Cr3Fe5 in Cmmm, #65 (+1% biaxial strain in the (001) plane) was studied in DFT (r2SCAN) (remark: doubtful), where its calculated band-gap energy equals 0.00 eV.
Cs2SrSnGeTe4 in Cm, #8 was studied in GW (G0W0 from r2SCAN), where its calculated band-gap energy equals 1.51 eV.
Fe5Pt3 in P4/mmm was studied in WC, where its calculated band-gap energy equals 0.00 eV.
CHN5O3 in Cc, #9 was studied in vdW-DF2, where its calculated band-gap energy equals 2.94 eV.
Within HISS, Si4CSn2Ge in P1, #1 (Cm order with 67% unlike pairs) is found to have a calculated band-gap energy of 0.00 eV.
WCo2Al in Fm-3m was studied in PBEsol+SOC, where its calculated band-gap energy equals 0.00 eV.
BaMgIn3 in I-4m2, #119 was studied in MN15-L, where its calculated band-gap energy equals 0.00 eV.
Within LAK, Cu2Sc3AlO8 in R-3m, #166 (remark: doubtful: the gap is so narrow that the bands may be crossed or inverted) is found to have a calculated band-gap energy of 0.13 eV.